DFT results

Compound  Symmetry  Case  Method  Result
Pt2GeSi  Pmma  -  r2SCAN+rVV10  DOS within ~0.2 eV of E$_F$ 0.168 states/eV per atom
ordered GaP$_{0.5}$Sb$_{0.5}$  Pmn2$_1$  (110) surface plane, 10.7 Å film  DFT-PBE  E$_{vac}$ − E$_{CBM}$ 3.94 eV
Li$_4$PH  I4$_1$/a  (001) surface plane, 12.1 Å film  DFT-PBEsol  E$_{surf}$ 0.73 J/m²
MoSeTe  P-3m1  sheet, 3 layers  HSE06@PBE  calculated band gap E$_g$ 1.00 eV
PbTaS$_2$  P6$_3$/mmc  (11-20) surface plane, 5.1 Å film  DFT-PBE  WF 4.19 eV
NiCo$_2$Si$_6$  I4/mmm  -  DFT (r2SCAN)  unit-cell parameter a 3.766 Å; cell parameter along the c axis 15.99 Å; calculated density 5.054 g/cm³; avg. NN distance r$_{NN}$ 2.293 Å; shortest interatomic distance 2.280 Å
Al$_{12}$W  Im-3  (001) surface plane, 11.3 Å film  DFT-PBE  WF 4.04 eV
SnZnO$_2$  Cm  -  DFT-PBE  cell volume per atom 17.0 Å3/atom
Si$_3$C  P-4m2  neutral oxygen interstitial, 32-atom cell  DFT-PBE  DOS within ~0.4 eV of E$_F$ 0.147 states/eV per atom
Ga$_2$InAs$_3$  Imm2  (010) surface plane, 18.7 Å film  SCAN  VBM depth below vacuum 5.04 eV
InAlAsBi  R3m  (11-20) surface plane, 11.2 Å film  DFT (r2SCAN)  VBM depth below vacuum 4.78 eV
Al$_4$NiPtCo$_2$  P4/mmm  -  DFT-PBEsol  cell volume per atom 12.1 Å3/atom